Computed values

With PBE0-D3(BJ)/SMD//B3LYP-D4, we obtain for the cleavage of the Si–Si bond in the Si cluster model SiH2(SiH3)-SiH3 by aqueous OH⁻ (2 further explicit waters, etchant at 1 mol/L, associative path) (remark: this method missed its lab check) a Gibbs free energy of the reactant complex relative to the separated reactants at 25 °C of 32.4 kJ mol⁻¹, a Gibbs free energy of the first transition state (Si-O bond formation) relative to the separated reactants at 25 °C of 41.5 kJ mol⁻¹, a Gibbs energy change from the separated reactants to the first intermediate (adduct) at 25 °C of 26.4 kJ mol⁻¹, a Gibbs energy change from the separated reactants to transition state 2 (Si–Si bond scission) at 25 °C of 42.7 kJ mol⁻¹, a G_rel of intermediate 2 after bond scission and attachment of a new group to the center (25 °C, reference: separated reactants) of 29.5 kJ mol⁻¹ and a G(TS3, H transfer) − G(isolated reactants) at 25 °C of 28.6 kJ mol⁻¹.
Calculations on a Cl atom (bonded to Zr; one of 4 alike) of intact adsorbed ZrCl4 on Si(100)-(2×1):F with F–Si–Si–F dimers (coverage 0.85 per nm²) with r2SCAN ΔSCF on r2SCAN+rVV10 geometries (remark: not checked against measurements; at best metastable, as a reacted form is lower) yield a Cl 2p3/2 BE shift (reference: Cl attached to Zr in ZrCl4 vapor) of -1.14 eV, a Cl 2p3/2 BE shift, initial-state part (reference: Cl bonded to Zr in gas-phase ZrCl4) of 0.04 eV and a final-state relaxation contribution to the Cl 2p3/2 chemical shift from chlorine bonded to zirconium in the free ZrCl4 molecule of -1.18 eV.
Calculations on the etch step *Al + *OH + HF(g) + H2O(g) → *Al-F + H2O(g) + H2O(g) (HF turning OH into H2O, with H2O as the proton's relay) on Al2O3(1-102) (α phase) with a hydroxylated surface of 4.1 terminal and 4.1 bridging OH per square nanometre (1.22 nm² cell) with HSE06-D3(BJ)//r2SCAN+rVV10 yield a computed thin-slab energy gap before the reaction step, taking surface states into account of 6.15 eV, a highest occupied level of the slab relative to the vacuum level before reaction of -7.38 eV, an energy of the lowest unoccupied state of the initial slab, referenced to vacuum of -1.23 eV, a computed post-step slab gap (thin slab, incl. surface states, free of gaseous products) of 6.17 eV, an E_HOMO of the reacted slab (E_vac = 0, any gas product removed) of -7.65 eV and a slab LUMO energy vs. vacuum after reaction, with any gas-phase product removed of -1.48 eV.
With RPBE on r2SCAN geometries, we obtain for Sn(i) in NiSi2 (Fm-3m, #225) (remark: not checked against measurements; it pushes an atom of Si off its site) a Sn defect formation energy (reference: elemental bulk Sn) of 4.75 eV.
Calculations on the reaction Ru(chd)(CO)3* → Ru(chd)(CO)2* + CO* on Ru(10-15) precovered with 5.9 O per nm² (1.69 nm² cell, chd: 1,3-cyclohexadiene) with rev-vdW-DF2 (remark: this method missed its lab check on clean surfaces' barriers; the layer rearranges into a higher form than its reference, and a lower one may exist; the search may have missed a lower arrangement of the layer) yield a TS energy vs. gas-phase reactant of -2.47 eV.
With r2SCAN meta-GGA, we obtain for H(O) in ferroelectric orthorhombic HfO2 (on the 4a site with 4 Hf + 3 O neighbours at a mean 2.33 Å) (remark: this charge state isn't settled) a d_min(H–Hf), q = -4 of 1.93 Å, a hydrogen displacement from the lattice site in the -4 charge state of 1.46 Å, a d_min(H–Hf), q = -5 of 1.95 Å and a hydrogen displacement from the lattice site in the -5 charge state of 1.47 Å.
Calculations on the (V(F)–Y(Ca)) defect complex in fluorite CaF2 (in its lowest form at each charge) with DD-r2SCAN (remark: not checked against measurements) yield a P_min (q = 0), lowest principal value of the elastic dipole tensor Pij (P > 0 for expansion) of 1.6 eV, an intermediate eigenvalue of the elastic dipole tensor in charge state 0 (positive for lattice expansion) of 1.6 eV and a largest eigenvalue of the defect force-dipole tensor at charge 0 (positive when the defect expands the lattice) of 2.2 eV.
With HSE06 on r2SCAN geometries, we obtain for a Zn atom (bonded to 3 O and 1 H; to 4 O without the defect; 1.75 Å from the defect) at interstitial H (charge -1; as H on metal; nearest metals Zn at 1.6 Å, Zn at 1.8 Å, Zn at 2.9 Å, In at 2.9 Å and In at 3.1 Å) in In-Zn-O in the amorphous phase (In:Zn at. ratio 2:1) (remark: such values missed their lab check; a learned potential made the glass; usually not the lowest form at this charge) an electric quadrupole interaction constant C_Q(⁶⁷Zn) of -13.9 MHz.
With rev-vdW-DF2, we obtain for the reaction Si3H8* → SiH3SiH2SiH2* + H* on Ni-terminated δ-Ni2Si(100) (axes b < a < c) precovered with 2.9 CH2CHCH2 per nm² (1.05 nm² cell) (remark: this method missed its lab check on clean surfaces' barriers; the layer rearranges into a higher form than its reference, and a lower one may exist) a TS energy vs. gas-phase reactant of -1.78 eV and a transition-state destabilization relative to the clean surface, both energies referenced to the gas (positive = less stable) of 1.69 eV.
Calculations on w-ZnO with Na at 8.33% of the metal sites and charge-balancing vacancies at 4.17% of the O sites (stress-free, one quasi-random Zn44Na4O46 cell, lowest unconstrained path found for polarization reversal in 48 formula units) with r2SCAN+rVV10 (remark: not checked against measurements) yield a polarization switching barrier of 49.8 meV per formula unit.
With RPBE//r2SCAN+rVV10, we obtain for the ligand transfer F* + Ga(NMe2)3 → NMe2* + GaF(NMe2)2, which hands NMe2 to a top Si atom (originally bonded to 3 O and 1 F) on F-covered α-cristobalite SiO2(101), 4.9 F per nm² (1.63 nm² cell) (remark: r2SCAN+rVV10 missed its lab check on barriers; a lower path may exist) an activation barrier from the start of the path of 0.57 eV, a transition-state energy relative to the separated reactants of 0.99 eV, an activation energy of the reverse reaction, measured from the adsorbed products of 0.55 eV and an overall barrier including desorption (largest rise from any state to a later one) of 0.99 eV.
With rev-vdW-DF2//r2SCAN+rVV10, we obtain for the removal of one surface atom as PI3(g) on initially unpassivated InP(110) with iodine adsorbed to an areal density of 12.2 atoms/nm² (1.47 nm² cell) (remark: not checked against measurements; a lower structure may exist; a rebuilt layer, which a real surface needn't reach; an upper bound) a lowest removal energy found among the sites, with any ligands supplied by the surface of 1.54 eV.
Calculations on cyclo[C(CH3)CH2CH2CH2CH2] adsorbed on Si-terminated HfSi(210) (axes b < c < a) with r2SCAN+rVV10//rev-vdW-DF2 (remark: the same calculation in rev-vdW-DF2 missed its lab check) yield a ΔE_form (ref. CH4(g) and H2(g)) of 4.66 eV.
Calculations on Ta on Hf's site next to interstitial H in HfZrO4 (Pc) (polar orthorhombic phase, Hf and Zr in alternate (001) planes, charge +1, spin 1/2, about C1 symmetry, nucleus: Ta with 7 O at 2.01 to 2.31 Å, part of the defect and with the most spin) with DD-PBE0 on HSE06 geometries (remark: this charge is never the stable one) yield a site spin magnetisation (Voronoi-cell integration) of 0.666 electrons.
With r2SCAN meta-GGA, we obtain for Sc at the Σ3 (111)[1-10] symmetric tilt grain boundary (coherent twin) in fcc Cu (substituting for Cu, 6.02 solute atoms per nm²) (remark: the solute's site lies off the boundary plane) a shortest Sc-Cu contact of 2.53 Å, a Bader charge of the Sc solute of 1.46 e and a segregation-induced normal expansion of the grain boundary, relative to the undecorated boundary of 0.26 Å.
Calculations on Sc(Ge) in rutile GeO2 (charge 0, spin 1/2, about Cs symmetry, nucleus: Ge with 6 O at 1.81 to 1.95 Å, 1.95 Å from the atom with the most spin) with DD-PBE0 on HSE06 geometries (remark: the isotropic part lacks core polarization) yield a ⁷³Ge isotropic HF parameter a of 6.91 MHz and a ⁷³Ge axial hyperfine parameter b (defined by A∥ = a + 2b) of 0.23 MHz.
Calculations on Ar(i) in α-Ga2O3 (R-3c, #167) with HSE06 hybrid DFT (remark: the carriers may be the host's own; a lower state may be missing; a further charge may be stable; this method missed its lab check) yield a lowest thermodynamically stable charge state of 0.00 e.
Calculations on the (Si(Ga)–Fe(Ga)) defect complex in α-GaN (charge 0, C1 symmetry, local vibrational mode: the 3rd highest of 8, mainly a stretch of N-Si) with PBEsol at r2SCAN's lattice (remark: may lie within the host's longitudinal optical band) yield a harmonic wavenumber of 742 1/cm.
Calculations on the etch step (*N)2(*NH)SiCl + HCl(g) → (*N)(*NH)SiCl2 + *NH (HCl breaking the Si-N back bond (to *N)) on β-Si3N4(0001) surface with 6.0 Cl atoms and 6.0 NH groups per nm² (1.50 nm² cell) with rev-vdW-DF2//r2SCAN+rVV10 (remark: r2SCAN+rVV10 missed its lab check on barriers; a higher saddle may lie on the way; the product is barely a minimum; the saddle covers only a later part of the step; the saddle covers only part of the step; the saddle may be that of another motion) yield a reverse barrier height of 0.02 eV.
Calculations on the elementary step CH3C* → CH3* + C* on RuAl(110) with mixed Al/Ru termination with harmonic transition-state theory on rev-vdW-DF2 (remark: this method missed its lab check on barriers) yield a log10 k_fwd (s⁻¹) at 200 °C of -4.5, a log10 k_fwd (s⁻¹) at 300 °C of -1.5, a log10 k_fwd (s⁻¹) at 400 °C of 0.7 and a log10 of the reverse reaction rate per site in s⁻¹ at unit coverages and 300 °C of 2.9.
With HSE06 hybrid DFT, we obtain for the (O(N)–Mg(Al)) defect complex in wurtzite AlN (P6_3mc, #186) (charge +1, spin 1/2, about Cs symmetry, nucleus: Al with 4 N at 1.89 Å, 2.89 Å from the atom with the most spin) (remark: rough, as it's sensitive to the k-mesh; the isotropic part lacks core polarization) a principal ²⁷Al hyperfine coupling of smallest magnitude of 7.78 MHz, a principal ²⁷Al hyperfine coupling of second-largest magnitude of 7.79 MHz and a largest-magnitude principal value of the ²⁷Al hyperfine tensor of 9.09 MHz.
With harmonic transition-state theory on RPBE//rev-vdW-DF2, we obtain for the reaction CH3CH(CH3)OH* → CH3CH(CH3)O* + H* on Ir(111) precovered with 7.8 Cl per nm² (1.03 nm² cell) (remark: the barrier may be too high, as the path starts above the reactants' lowest state; the search may have missed a lower arrangement of the layer; may be too fast, as any rise to the separated fragments isn't counted) a base-10 logarithm of the reaction probability per incident gas molecule at 300 °C, if not blocked by the layer of -24.1.
With rev-vdW-DF2, we obtain for Hf in place of one Mo atom 4.6 Å below the Mo/Si-terminated tetragonal MoSi2(110) surface a height of the hafnium atom over the uppermost atoms of the pristine surface of -4.51 Å, a Hf offset from the lattice site of 0.05 Å, a nearest-neighbor Hf–Si distance of 2.66 Å, a nearest-neighbor Hf–Mo distance of 3.21 Å, a Bader charge on Hf of 1.13 e and a maximum host-atom displacement of 0.11 Å.
Calculations on a Mo atom (in F4HMoO; bonded to 4 F and O, and to 2 O of the surface) of the adsorbed product of the step O-MoF5* + H2O → O-MoF4(OH)* + HF (earlier: MoF6 binds at O-H and loses F as HF) on amorphous InGaZnO4 bearing 6.9 OH groups per square nanometer (coverage 0.86 per nm²) with r2SCAN on r2SCAN+rVV10 geometries (remark: one small patch, and a learned potential made the glass; the surface is metastable, as it has a lower form; the product may have lower forms; less sure, as electrons probably drifted into a level that the hole pulls down) yield a net Bader charge of the core-ionized molybdenum atom, core-hole charge included of 2.69 e and a Bader electron gain ΔN of the adsorbate in response to core ionization (overestimates the transferred charge) of 0.82.